PBEsol on HSE06 geometries run on 4H-SiC (P6_3mc, no. 186), phosphorus-for-carbon substitution next to the oxygen interstitial, 4H polytype, charge 0, spin 1/2, on the quasi-cubic site of C, about C1 symmetry, nucleus: O with 1 P at 1.56 Å and 1 Si at 1.62 Å, part of the defect, 1.62 Å from the atom with the most spin (remark: this charge is never the stable one; probably depends on the cell's size; sensitive to the k-mesh) finished: isotropic ¹⁷O hyperfine coupling a = -42.6 MHz, axial ¹⁷O hyperfine coupling b (A∥ = a + 2b) = -0.85 MHz, quadrupole coupling eQVzz/h of ¹⁷O = -4.97 MHz, net spin on the atom (in its Voronoi cell) = 0.017 electrons
r²SCAN ΔSCF on r²SCAN+rVV10 geometries run on SiO2(101) (α-cristobalite, single SiOH: 4.9 nm⁻²), C atom (in C2H6OSSb; bonded to 3 H and C) of the adsorbed product of the step O-Sb(OEt)2* + H2S → O-Sb(OEt)(SH)* + EtOH (earlier: Sb(OEt)3 binds at O-H and loses OEt as EtOH), coverage 0.61 per nm² (remark: not checked against measurements; the product may have lower forms; less sure, as electrons probably drifted into a level that the hole pulls down) finished: core-level C 1s binding-energy shift (relative to C bonded to 3 H and C in gaseous Sb(OEt)3) = -0.13 eV, final-state (screening) part of the C 1s shift (relative to C bonded to 3 H and C in gaseous Sb(OEt)3) = -0.64 eV
DD-PBE0 on HSE06 geometries run on monoclinic HfO2, sulfur-for-oxygen substitution next to a zirconium-for-hafnium substitution, charge +1, spin 1/2, on the O site with 3 Hf at a mean 2.08 Å, about C1 symmetry, nucleus: Hf with 6 O at 2.06 to 2.18 Å and 1 S at 2.44 Å, 2.44 Å from the atom with the most spin (remark: this charge is never the stable one) finished: net spin on the atom (in its Voronoi cell) = -0.002 electrons
HSE06 ΔSCF on r²SCAN+rVV10 geometries run on hydroxylated (0001) surface of wurtzite ZnO with 5.6 bridging OH groups per nm², N atom (bonded to H and 2 C, and to Zn of the surface; donating an H bond to O) of intact adsorbed HNMe2, coverage 0.92 per nm² (remark: not checked against measurements; the slab has an unscreened polarization field; a bond of the surface opens) finished: core-level N 1s binding-energy shift (relative to N bonded to H and 2 C in gaseous HNMe2) = -1.46 eV
r²SCAN+rVV10//rev-vdW-DF2 run on CO on Al/Co-terminated CoAl(110) in the presence of preadsorbed oxygen (6.6 × 10¹⁴ atoms/cm²), 0.91 nm² cell (remark: the same calculation in rev-vdW-DF2 missed its lab check on clean surfaces; the energy of spin polarization is rev-vdW-DF2's; the program warned about an electronic state; the slab's lower magnetic state isn't used) finished: adsorption energy (negative if bound) = -2.61 eV, change in adsorption energy from the clean surface (positive if weaker) = -0.08 eV
r²SCAN+rVV10 run on bare Ta(110), surface Ta atom (bonded to H and 10 Ta; level with the adsorbate-free surface's top heavy atom; one of 2 alike) beside reacted C2H4 (split into C2H2 (on Ta) and 2 × H (on Ta)), coverage 0.81 per nm² (remark: other products may be lower) finished: bond length Ta-H = 1.92 Å, shortest bond length Ta-Ta = 2.76 Å, longest bond length Ta-Ta = 3.28 Å
rev-vdW-DF2 run on the reaction Pt(CH2CHCH2)2* + O* → Pt(CH2CHCH2)* + CH2CH(CH2)O* on Pt(111) (remark: this method missed its lab check; a much lower path may exist; only an estimate, as no saddle converged) finished: activation barrier from the separately adsorbed reactants = 2.33 eV
transition-state theory on RPBE with r²SCAN+rVV10's prefactor run on a single Ti adatom on Cu(110) under 3% of biaxial compression (remark: not checked against measurements; the adatom is metastable, as it's lower once it enters or rearranges the surface; the prefactor is assumed, and may be tenfold off; only a scale, as the barrier is under 3 kT) finished: rate per path of exchange with a surface atom (100 °C) = 1.9e+11 s⁻¹, rate per path of exchange with a surface atom (250 °C) = 4e+11 s⁻¹, rate per path of exchange with a surface atom (400 °C) = 6.1e+11 s⁻¹
DD-PBE0 on HSE06 geometries run on Hf1 O4 Zr1 (Pc, no. 7), gallium-for-hafnium substitution next to a titanium-for-hafnium substitution, polar orthorhombic phase, Hf and Zr in alternate (001) planes, charge 0, spin 1/2, about C1 symmetry, nucleus: Zr with 7 O at 2.03 to 2.29 Å, 3.53 Å from the atom with the most spin (remark: not checked against measurements; a lower, rearranged state exists) finished: quadrupole coupling eQVzz/h of ⁹¹Zr = -28.9 MHz
LAK run on Ca1 In4 Ni1 (Cmcm, no. 63) (remark: not checked against measurements) finished: ballistic conductance per area (across the (001) plane) = 0.443 ×10¹⁵ S/m², ballistic conductance per area (across the (100) plane) = 0.545 ×10¹⁵ S/m², ballistic conductance per area (across the (010) plane) = 0.354 ×10¹⁵ S/m², ballistic conductance per area (across the (110) plane) = 0.538 ×10¹⁵ S/m², ballistic conductance per area (across the (101) plane) = 0.524 ×10¹⁵ S/m², ballistic conductance per area (across the (011) plane) = 0.446 ×10¹⁵ S/m²
r²SCAN-D4/SMD//B3LYP-D4 run on B(NH2)2–NHB(NH2)2 cluster model of boron nitride with its B–N bond cleaved by F⁻ in aqueous solution, 3 further explicit waters, etchant at 1 mol/L, associative path (remark: this method missed its lab check; the change with temperature is unreliable) finished: log10 of the Eyring rate per bond in s⁻¹ (80 °C, 1 mol/L of etchant) = -5.1
r2SCAN run on Mo at the (11-21)[1-100] symmetric tilt grain boundary in hcp Ru, substituting for Ru, 4.77 solute atoms per nm² finished: shortest Mo-Ru distance = 2.52 Å, Bader charge of the Mo solute = 0.85 e, expansion normal to the boundary, relative to the clean one = 0.03 Å
HSE06 run on 2H-AlN, technetium-for-aluminum substitution, charge +1, spin 1/2, about Cs symmetry, nucleus: Al with 4 N at 1.87 to 1.92 Å, 2.97 Å from the atom with the most spin, mean of 2 alike (remark: the isotropic part lacks core polarization) finished: isotropic ²⁷Al hyperfine coupling a = 6.65 MHz, axial ²⁷Al hyperfine coupling b (A∥ = a + 2b) = 0.89 MHz
r2SCAN run on an extra Ir atom in amorphous silicon oxycarbide with 9% C and no H, charge -1, mean over cells' lowest sites (remark: this method missed its lab check; the glass is a bond-switching model) finished: distance from Ir to its nearest atom = 2.04 Å
ωB97M-V/C-PCM//B3LYP-D4 run on aqueous cleavage of the Sn-O bond of Sn(OH)3-OGa(OH)2(H2O) (a cluster model of an oxide of In, Ga, Zn or Sn, such as IGZO or ITO) by oxalic acid, 3 further explicit waters, etchant at 1 mol/L, a path on which the metal first binds the new group (remark: this method missed its lab check; no saddle was found, so a constrained structure stands in for it; includes the metal's uptake of water; the metal may hold too few waters; forms with a further bridge, which can be much lower, were left out) finished: Gibbs energy of the third transition state relative to the separated reactants (Sn-O breaks, 25 °C) = -83.0 kJ/mol
LAK on r²SCAN geometries run on amorphous indium zinc oxide with an atomic In:Zn ratio of 5:1, O atom (neighbours In at 2.14 Å (which has 5 O), In at 2.18 Å (6 O), In at 2.18 Å (6 O), In at 2.37 Å (6 O); 3.35 Å from the defect) at an O vacancy (charge +2; the missing O was bonded to 2 In and 1 Zn; nearest metals Zn at 2.1 Å, In at 2.5 Å, In at 2.5 Å, Zn at 2.6 Å and In at 3.4 Å) (remark: such values missed their lab check; a learned potential made the glass) finished: quadrupole coupling C_Q of ¹⁷O = -1.40 MHz, field-gradient asymmetry η = 0.23